With r2SCAN, we obtain for LiCoIrSi (F-43m, No. 216) (periodic 1/1 multilayer) an atomic volume of 11.0 Å³/atom.
With SCAN, we obtain for an ultrathin sheet of ordered In0.5Ga0.5Se (two monolayers stacked with a 180° twist, selenium over hollow sites) (remark: doubtful) an EA of 4.18 eV.
Calculations on Os8AlGa (P4/n) (2 + 2 superlattice) with PBEsol yield an E_f of 0.17 eV per atom.
With LDA, we obtain for TaNi (Pmma) (remark: doubtful: it includes the strain energy of another functional's geometry) an E_f of -0.17 eV per atom.
Calculations on CoPdSi2 (P21/m, No. 11) (periodic 1/1 multilayer) with r2SCAN yield an E_f of -0.47 eV per atom.
Calculations on Fe6AlCd (P-4m2, No. 115) (periodic 2/2 multilayer) with PBEsol+DMFT yield a largest paramagnetic-state d-shell local moment at long times of 1.923 Bohr magnetons and a largest instantaneous d-electron local moment of 2.377 Bohr magnetons.
Calculations on InCrFCl2 (P4/mmm, No. 123) with CHGNet 0.3.0 (machine-learned potential) yield an atomic volume of 23.0 Å³/atom.
With HSE06, we obtain for YInAl2 (P4/mmm, No. 123) an E_f of -0.45 eV per atom.